Calculated properties

Task: estimate the r2SCAN result for In2Pt9Y (P4/mmm, No. 123).
Answer: electronic density of states N(E_F) with SO coupling 0.70 per eV per atom